Computed values

crystal & symmetry & system & theory & result \\
\hline
NbB4 & Immm & on the lattice of CrB4 & AM05 & density of states N(E) averaged over approximately E$_F$ ± 0.2 eV 0.235 states/eV per atom \\
TaMoSi2As2 & P4mm & - & DFT-PBEsol & density of states N(E) averaged over approximately E$_F$ ± 0.2 eV 0.398 states/eV per atom; G$_{Hill}$ 110.2 GPa; Hill-averaged Young's modulus 273.9 GPa; C11 279.1 GPa; C12 134.9 GPa; C13 108.1 GPa \\
2H-tantalum disulfide & - & under biaxial strain of -1.5% in the (0001) plane & r²SCAN+D3(BJ) & density of states N(E) averaged over approximately E$_F$ ± 0.2 eV 0.726 states/eV per atom; strain-induced change in total energy 7.837 meV atom⁻¹; mean in-plane stress σ$_∥$ (positive = tensile) -4.460 GPa \\
ScInGaAl & Pmmm & - & MS-PBEl & density of states N(E) averaged over approximately E$_F$ ± 0.2 eV 0.426 states/eV per atom \\
GeNbSi₂C₃Sn & Cm & - & DFT-HSE06 & density of states N(E) averaged over approximately E$_F$ ± 0.2 eV 0.340 states/eV per atom \\
Pd$_2$Si$_3$ & P6$_3$/mmc & [0001] axis strained uniaxially by -1.2% & r²SCAN+rVV10 & density of states N(E) averaged over approximately E$_F$ ± 0.2 eV 0.252 states/eV per atom; strain-induced change in total energy 1.342 meV atom⁻¹; axial stress under uniaxial loading (tensile positive) -2.414 GPa \\
Ca$_2$ZnAl & Cmcm & - & DFT-HSE06 & density of states N(E) averaged over approximately E$_F$ ± 0.2 eV 0.504 states/eV per atom \\
Pd2CuIn & P4/mmm & - & DFT-r2SCAN & density of states N(E) averaged over approximately E$_F$ ± 0.2 eV 0.229 states/eV per atom; mean Fermi velocity ⟨v$_F$⟩ 6.474 10⁵ m/s; G$_{Hill}$ 57.19 GPa; Hill-averaged Young's modulus 152.7 GPa; C11 207.6 GPa; C12 118.7 GPa \\
YZrIr$_2$Al & I-4m2 & [001] axis strained uniaxially by +2.4% & LDA (VWN) & density of states N(E) averaged over approximately E$_F$ ± 0.2 eV 0.715 states/eV per atom \\
Ag$_7$Al & Fm-3m & - & DFT-PBEsol & density of states N(E) averaged over approximately E$_F$ ± 0.2 eV 0.229 states/eV per atom; G$_{Hill}$ 40.85 GPa; Hill-averaged Young's modulus 110.0 GPa; C11 149.5 GPa; C12 104.7 GPa; C44 61.01 GPa \\
ordered Al$_{0.75}$Ga$_{0.25}$ & Pm-3m & - & optPBE-vdW & density of states N(E) averaged over approximately E$_F$ ± 0.2 eV 0.412 states/eV per atom; mean Fermi velocity ⟨v$_F$⟩ 12.20 10⁵ m/s \\
MoAu & Pmmn & - & rMS-RPBEl & density of states N(E) averaged over approximately E$_F$ ± 0.2 eV 0.613 states/eV per atom; mean Fermi velocity ⟨v$_F$⟩ 4.370 10⁵ m/s \\
NbCoGa2 & P4/mmm & - & DFT-PBEsol & density of states N(E) averaged over approximately E$_F$ ± 0.2 eV 0.489 states/eV per atom; mean Fermi velocity ⟨v$_F$⟩ 4.489 10⁵ m/s; near-E$_F$ spin polarization 17.87 %; G$_{Hill}$ 76.55 GPa; Hill-averaged Young's modulus 200.8 GPa; C11 263.1 GPa \\
Nb$_2$PtAl$_3$ & Cmmm & - & DFT-r2SCAN & density of states N(E) averaged over approximately E$_F$ ± 0.2 eV 0.323 states/eV per atom \\
ordered LaGa$_{0.5}$Al$_{0.5}$ & R3m & - & optB86b-vdW+U & density of states N(E) averaged over approximately E$_F$ ± 0.2 eV 0.702 states/eV per atom; mean Fermi velocity ⟨v$_F$⟩ 3.481 10⁵ m/s \\
TiNb2Mo3 & Cmmm & - & DFT-HSE06 & density of states N(E) averaged over approximately E$_F$ ± 0.2 eV 0.716 states/eV per atom \\